| Compound | Space group | Case | Functional | Remark | Result |
|---|---|---|---|---|---|
| h-BN | P63/mmc | magnesium interstitial | DD-RSH-CAM | this charge state isn't settled | minimum Mg–N interatomic distance in charge state -1 2.06 Å; minimum Mg–N interatomic distance in charge state -2 2.10 Å |
| the gas-phase dissociative ionization e⁻ + HfCp2H → HfCp2⁺ + H + 2 e⁻ | - | - | ωB97M-V//ωB97X-D3(BJ) | not checked against measurements | thermodynamic threshold (T = 0 K) 8.68 eV |
| [Ta(OH)4(H2O)2]+ in water | - | distorted octahedral coordination, spin singlet | B3LYP-D4/C-PCM with no outer waters | - | shortest Ta–OH bond length 1.904 Å; max. tantalum–hydroxide bond length r(Ta–OH) 1.923 Å; min. Ta–water bond length 2.245 Å; d_max(Ta–OH2) 2.259 Å |
| AlCl3 adsorbed on fluorinated rutile GeO2(110) with 5.6 terminal and 5.6 bridging F per nm² | - | non-dissociative adsorption, θ = 0.93 nm⁻² | r2SCAN+rVV10 | not checked against measurements; the gap nearly closes, so it's sensitive to the cell and method; depends on the slab's thickness; counts from the monomer, though the vapour can be largely dimers; at best metastable, as a reacted form is lower in r2SCAN+rVV10 | adsorption energy (negative if bound) -0.98 eV |